Computed values

Formula	Symmetry	Functional	Remark	Mixing enthalpy with respect to Fm-3m ZnO2 and Fm-3m ZnSe2 [meV per atom]
Zn4Se5O3	P-43m, no. 215	revTPSS	doubtful: it includes the strain energy of another functional's geometry	132.6
Zn2SeO3	Pn-3m, no. 224	GGA-PBEsol	doubtful: the cell and its end members may not have kept one structure	144.7